Simulation summary

crystal	space group	system	method	result	experiment
Ba2MnUO6	Fm-3m	transition: Curie	r2SCAN+U fit to orders	Curie–Weiss temperature ΘCW from exchange parameters fitted to magnetic orderings 56 K; width of the magnon spectrum from mapping the energies of magnetic orders onto a spin model 11 meV	Curie-Weiss temperature = -5 K ((NH4)3FeF6 type, fit from 77 to 1200 K, magnetic susceptibility)
Al3Li2Cs2Cl13	P1	-	r2SCAN+rVV10	mass density 2.54 g cm⁻³; atomisation energy per atom 3.70 eV/atom	-
InYS2	R-3m	-	HSEsol	E_form -1.57 eV/atom	-
L21 Rh2MnTi	-	-	r2SCAN+rVV10	average volume per atom 14.2 A^3/atom	-
FeBaO2F	Imma	-	DFT-r2SCAN	magnetic moment per atom 0.00 μB/atom	-
Na2MnFeH6	Fm-3m	-	DFT-PBE	E_form -0.02 eV/atom	-
tungsten trifluoride	R-3c	-	r2SCAN+U+rVV10	average volume per atom 13.6 A^3/atom	-
PbW3O9	P6/mmm	-	DFT-r2SCAN	mass density 8.28 g cm⁻³; energy relative to competing phases 16 meV atom⁻¹; atomisation energy per atom 6.18 eV/atom; D(EF) 0.17 per eV per atom	-